DFT results

formula & system & theory & remark & ΔE$_{seg}$ (bulk Ir substitutional reference, negative = exothermic segregation) [eV] \\
\hline
S impurity at the Σ7 (321)[$\bar{1}$11] symmetric tilt grain boundary of face-centered cubic Ir & substitutional at an Ir site 1.8 Å from the GB plane, one solute per 0.83 nm² & r2SCAN & this method missed its lab check & -0.76 \\